r2SCAN+rVV10 gives SnGe2S3 (P21/m) a theoretical smallest direct gap of 0.593 eV. LDA predicts that SiH8 (No. 119) (at 0.5 GPa) has a theoretical smallest direct gap of 5.967 eV. sX-LDA predicts that NaLaZr2O6 (R3) has a theoretical smallest direct gap of 5.453 eV. HSE06 predicts that Ca2GeO4 (No. 139) (at 16 GPa) has a theoretical smallest direct gap of 6.675 eV and a hole mass (harmonic mean over directions) of 1.169 m_e.